* Mg2LaCdP3 [P63/mmc], on the lattice of Mg2LaZnP3: DFT-r2SCAN (remark: doubtful: the smearing may have much effect on the result; without LO-TO splitting) highest optical phonon frequency at Γ 396 cm-1
* RhLiCu4 [F-43m]: DFT-PBEsol (remark: without LO-TO splitting) highest optical phonon frequency at Γ 392 cm-1
* HfTi3Ga4Sb4 (hafnium titanium gallium antimonide) [#107]: PET-MAD-S 1.6 (machine-learned potential) (remark: without LO-TO splitting) highest optical phonon frequency at Γ 247 cm-1
* TiWSi (titanium tungsten silicide) [#129]: PET-OMat-S (machine-learned potential) (remark: without LO-TO splitting) highest optical phonon frequency at Γ 378 cm-1
* CdHg3Te4 (cadmium mercury telluride) [#115], on the lattice of MgHg3Te4: DFT-r2SCAN (remark: without LO-TO splitting) highest optical phonon frequency at Γ 146 cm-1
* PbSeSnTe [#166]: DFT-PBEsol (remark: doubtful: differences from other cells or methods may come from unequal k-meshes, smearings or other settings; without LO-TO splitting) highest optical phonon frequency at Γ 145 cm-1
* TaRhNi4 intermetallic [#216], -1.5% biaxial strain in the (001) plane: DFT-PBEsol (remark: without LO-TO splitting) highest optical phonon frequency at Γ 455 cm-1
* BiScO2S [P4mm]: DFT (LDA) (remark: without LO-TO splitting) highest optical phonon frequency at Γ 556 cm-1